First-principles data

Task: estimate the PBEsol result for rhombohedral Ba4SSe3 (#166) (remark: without LO-TO splitting).
Answer: top optical phonon 210 cm⁻¹

Task: estimate the HSE06 result for tetragonal LaTiPt2Zn (#119) (remark: without LO-TO splitting).
Answer: top optical phonon 224 cm⁻¹

Task: estimate the PBEsol result for Hf2MoCu (Fm-3m) (remark: without LO-TO splitting).
Answer: top optical phonon 187 cm⁻¹

Q: What does r2SCAN give for hexagonal Ba2AgCuSb2 (#187) (constrained to the Ba2AgCuAs2 lattice) (remark: without LO-TO splitting)?
A: The top optical phonon is 222 cm⁻¹.

Q: What does SevenNet-l3i5 (machine-learned potential) give for LaYSn2 (Amm2) (remark: without LO-TO splitting)?
A: The top optical phonon is 147 cm⁻¹.

Task: estimate the PBEsol result for cubic Ba3SnO (#221) (constrained to the Sr3SnO lattice) (remark: without LO-TO splitting).
Answer: top optical phonon 249 cm⁻¹

Task: estimate the PBEsol result for rhombohedral B5P3AsSb (#160) (sheared by +3.6% between the [1-100] and [0001] axes) (remark: without LO-TO splitting).
Answer: top optical phonon 801 cm⁻¹

Task: estimate the PET-OMat-S (machine-learned potential) result for monoclinic Nb3Al5As (#5) (remark: without LO-TO splitting).
Answer: top optical phonon 343 cm⁻¹

Task: estimate the r2SCAN result for tetragonal Zr2SiGeO8 (#119) (+2% biaxial (110) strain at constant perpendicular cell length) (remark: without LO-TO splitting).
Answer: top optical phonon 920 cm⁻¹

Q: What does HSE06 give for rhombohedral Zr2WTi3 (#166) (remark: without LO-TO splitting)?
A: The top optical phonon is 222 cm⁻¹.

Q: What does PBEsol give for monoclinic OsAsSe (#14) (remark: without LO-TO splitting)?
A: The top optical phonon is 313 cm⁻¹.

Q: What does PBEsol give for rhombohedral HfNiSi4 (#166) (remark: without LO-TO splitting)?
A: The top optical phonon is 416 cm⁻¹.

Task: estimate the PBEsol result for Ba2GaNbO6 (Fm-3m) (+1.5% biaxial strain in the (111) plane) (remark: without LO-TO splitting).
Answer: top optical phonon 743 cm⁻¹

Q: What does r2SCAN give for PbHgSTe (Pmm2) (on the lattice of CdHgSTe) (remark: without LO-TO splitting)?
A: The top optical phonon is 282 cm⁻¹.

Q: What does PBEsol give for tetragonal TiPtPd2 (#123) (remark: without LO-TO splitting)?
A: The top optical phonon is 216 cm⁻¹.

Q: What does PBEsol give for orthorhombic MgSn2P2 (#36) (remark: without LO-TO splitting)?
A: The top optical phonon is 360 cm⁻¹.

Q: What does PET-OMAD-S (machine-learned potential) give for hcp iridium (#194) (remark: without LO-TO splitting)?
A: The top optical phonon is 202 cm⁻¹.

Q: What does vdW-DF3-opt1 give for As4Se3 (R-3m) (remark: without LO-TO splitting)?
A: The top optical phonon is 262 cm⁻¹.

Task: estimate the PBEsol result for tetragonal LaAgSi (#109) (under biaxial strain of +1.2% in the (001) plane) (remark: without LO-TO splitting).
Answer: top optical phonon 298 cm⁻¹

Task: estimate the HSE06 result for rhombohedral Ba2CoSi (#160) (remark: without LO-TO splitting).
Answer: top optical phonon 273 cm⁻¹

Q: What does r2SCAN give for Ruddlesden-Popper dibarium stannate (#139) (ε_[110] = -1%, uniaxial) (remark: without LO-TO splitting)?
A: The top optical phonon is 623 cm⁻¹.

Q: What does r2SCAN give for trigonal Si5C (#156) (+1.6% biaxial (0001) strain at constant perpendicular cell length) (remark: without LO-TO splitting)?
A: The top optical phonon is 728 cm⁻¹.

Q: What does MACE-MPA-0 (machine-learned potential) give for A15 V3As (#223) (remark: without LO-TO splitting)?
A: The top optical phonon is 206 cm⁻¹.

Task: estimate the r2SCAN result for tetragonal Ga2SiTe (#122) (ε_[001] = -2%, uniaxial) (remark: without LO-TO splitting).
Answer: top optical phonon 408 cm⁻¹